DFT results

According to r2SCAN, the CrB/ZnS(001) metal-semiconductor junction has an interfacial energy per unit area (γ_int) of 2.30 J/m^2. At the r2SCAN level, the TaNi2/β-Ga2O3(100) metal-semiconductor junction shows an interfacial energy per unit area (γ_int) of 1.17 J/m^2. According to r2SCAN, YSi on Si(111), with segregated In has an interfacial energy per unit area (γ_int) of 0.87 J/m^2. According to r2SCAN, the LaSi2/Ga2AsSb(001) metal-semiconductor junction has an interfacial energy per unit area (γ_int) of -0.28 J/m^2. According to r2SCAN, the In/β-Ga2O3(001) metal-semiconductor junction has an interfacial energy per unit area (γ_int) of 0.93 J/m^2. At the r2SCAN level, LaIr5 on ZnO(10-10) shows an interfacial energy per unit area (γ_int) of -1.37 J/m^2. At the r2SCAN level, the AuPb3/ZnO(0001) metal-semiconductor junction shows an interfacial energy per unit area (γ_int) of 0.82 J/m^2. According to r2SCAN, PdAs2 on 3C-SiC(110) has an interfacial energy per unit area (γ_int) of 2.26 J/m^2.